Calculated properties

Task: estimate the r²SCAN result for Ti at the Cu position (TiCu) in tetragonal copper dialuminide (I4/mcm, no. 140) (remark: not checked against measurements).
Answer: Ti impurity formation energy, referenced to bulk Ti and bulk Cu 1.36 eV

Q: What does ωB97X-D3(BJ) give for gaseous MnO2Cl (name: chlorodioxomanganese) (remark: a ground state's spin is unsure)?
A: The harmonic vibrational frequency of mode 1 of 6 (ascending order) is 132 cm-1, the harmonic vibrational frequency of mode 2 of 6 (ascending order) is 188 cm-1, the harmonic vibrational frequency of mode 3 of 6 (ascending order) is 320 cm-1, the harmonic vibrational frequency of mode 4 of 6 (ascending order) is 490 cm-1, the harmonic vibrational frequency of mode 5 of 6 (ascending order) is 1082 cm-1 and the harmonic vibrational frequency of mode 6 of 6 (ascending order) is 1136 cm-1.

Q: What does DD-PBE0 on HSE06 geometries give for an oxygen divacancy (VO–VO) in alpha-alumina (R-3c, no. 167) (defect charge -1, electron spin 1/2, point symmetry close to Ci)?
A: The total spin-up minus spin-down population of the Al atoms is 0.76 electrons and the total spin-up minus spin-down population of the O atoms is 0.23 electrons.

Q: What does r²SCAN give for a free-standing (111) slab, 0.77 nm thick, of cubic rhodium aluminide (Pm-3m, no. 221) (thickness 9 atomic layers, two Al-terminated surfaces, T = 300 K, I ∥ [10-1]) (remark: not checked against measurements)?
A: The width-normalized ballistic conductance at ΔEF = -0.2 eV is 6.18 G₀/nm, the width-normalized ballistic conductance at ΔEF = -0.1 eV is 5.71 G₀/nm, the width-normalized ballistic conductance at ΔEF = +0.1 eV is 5.81 G₀/nm and the width-normalized ballistic conductance at ΔEF = +0.2 eV is 6.14 G₀/nm.

Q: What does optB88-vdW//rev-vdW-DF2 give for adsorbed cyclo[CH(SiH2)CHCHCHCH] on the Si-terminated tetragonal MoSi2(112) surface (remark: the same calculation in rev-vdW-DF2 missed its lab check; the surface itself rearranges; some starts fell apart, so it may be short-lived)?
A: The E_f [SiH4(g)/CH4(g)/H2(g) reference] is 4.08 eV.

Task: estimate the PBEsol result for off-center N on Si's site in Pt2Si (I4/mmm) (remark: not checked against measurements).
Answer: ΔEf relative to the most stable N site (Pt-rich limit set by E_f = 0 for a native defect) 0.14 eV, ΔEf relative to the most stable N site (Si-rich limit set by E_f = 0 for a native defect) 4.71 eV and ΔEf relative to the most stable N site (midpoint chemical potentials) 2.39 eV

Task: estimate the rev-vdW-DF2//r2SCAN+rVV10 result for the reaction Hf* + 4 F* + 3 Hacac(g) → Hf vacancy + HfF(acac)3(g) + 3 HF(g) at a top Hf atom (originally bonded to already come out onto the surface, 6.3 Å from its site, and has 6 F) on fluorine-terminated m-HfO2(-111) with a F surface density of 18.3 nm⁻² (with surface reconstruction, 1.31 nm² surface cell) (remark: r2SCAN+rVV10 missed its lab check on which materials etch; the surface has many rebuilt forms, and lower ones may exist; the surface is metastable, as it has a lower form).
Answer: overall reaction energy per removed atom 2.26 eV

Task: estimate the scalar-relativistic r2SCAN result for the molybdenum–silver neutral-atom pair in isolation (energetically most favorable electronic state identified).
Answer: HOMO energy at 2.2 Å -4.49 eV and HOMO energy at 2.4 Å -4.65 eV

Task: estimate the PBEsol result for the band of the As-S stretch of S bonded to As and two Ga (mixed with the symmetric Ga-S stretch of S bonded to As and two Ga; one mode per cell) on GaAs(100)-(2×2), ending in As-S pairs (cell area 1.3 nm²) (remark: not checked against measurements; rough, from few k-points).
Answer: sum of the two in-plane components of the infrared intensity per cell 2.5 km/mol

Task: estimate the DD-r2SCAN result for a substitutional Cu atom (CuC) in cubic diamond (carbon) (ground-state structure at each charge state q).
Answer: defect relaxation volume in charge state -2 at EF = E_VBM 9.7 Å^3, relaxation volume (charge state -2, electron reservoir at the CBM) 8.0 Å^3, ∂E^f/∂ε_biax, (001) plane, tensile ε > 0, q = -2, EF = VBM -507 meV/%, strain derivative of the defect formation energy for uniaxial stress along [110] (tensile strain positive), charge state -2, EF at the VBM, minimum over defect orientations -294 meV/% and strain coefficient of the formation energy (tension positive) for uniaxial loading along [110] with free lateral relaxation, most positive over orientations, charge -2, Fermi level at EV -208 meV/%

Q: What does r²SCAN give for Cu_Sc at the Σ5 (210)[001] STGB in L1₂ Al3Sc (substitutional at the most compressed Sc site, one solute per 1.12 nm²) (remark: not checked against measurements; the solute relaxes over 1 Å off that site)?
A: The impurity segregation energy with respect to a substitutional lattice site in bulk Al3Sc (negative if bound) is -1.24 eV.

Q: What does CCSD(T)//ωB97X-D3(BJ) give for the bimolecular oxidative-addition reaction between IrH(CO)3(g) and H2O(g) producing IrH2(OH)(CO)3(g) (remark: the same calculation in ωB97M-V missed its lab check on transition metals' reaction enthalpies)?
A: The enthalpy change of the reaction at 298 K is 8.3 kJ/mol.

Q: What does r2SCAN+rVV10 with HSE06 band edges give for Mg at the B position (MgB) in h-boron nitride (P63/mmc, no. 194) (remark: this method missed its lab check)?
A: The maximum stable charge state, q_max is 1 e and the q_min (lowest stable charge state) is -1 e.

Q: What does r2SCAN+rVV10 give for the reaction Ru(PhEt)(Et-chd·H)* + H2 → RuH(PhEt)* + Et-chd·H2 on Cu2O(100) with 5.6 bridging OH per nm² (a model of copper's native oxide), carrying the product of O-H* + Ru(PhEt)(Et-chd) → O-Ru(PhEt)(Et-chd·H)* (1.43 nm² supercell) (remark: not checked against measurements)?
A: The ΔEr for non-interacting reactants going to non-interacting products is -0.74 eV.

Q: What does rev-vdW-DF2 give for the Mo_4 cluster on α-cristobalite SiO2(101) (4.9 NH2/nm²) (most stable configuration found, no reaction with the surface) (remark: the same calculation in r2SCAN+rVV10 missed its lab check; the surface is metastable, as it has a lower form)?
A: The cluster binding energy per atom vs. separated adatoms on the surface (positive = bound) is 3.03 eV, the energy per atom relative to the bulk metal is 3.23 eV, the cohesive energy per atom of the adsorbed cluster, including its bonding to the surface, vs. free atoms (positive = bound) is 3.53 eV and the energy cost of dividing into two surface-bound clusters with 2 and 2 atoms is 2.73 eV.

Q: What does PBEsol on r2SCAN+rVV10 geometries give for a (001)-oriented ferroelectric PbTiO3 film (P4mm) sandwiched between short-circuited TiN(001) electrodes (17 cation planes thick, ending in TiO2, rock-salt TiN strained to fit the film, abrupt single-domain model) (remark: the same calculation in HSE06 missed its lab check; the electrode is strained by up to 8.1%; sensitive to the k-mesh; carriers spilled into the film in r2SCAN+rVV10, so barriers and fields reflect a pinned band edge, not the interface)?
A: The electron barrier Φe at the interface with negative bound polarization charge is -0.02 eV, the φBn at the interface where P points from the film into the electrode is -0.46 eV, the depth of the valence-band maximum below the electrode Fermi level (P away from the interface) is 1.62 eV and the p-type SBH (polarization into the interface) is 2.05 eV.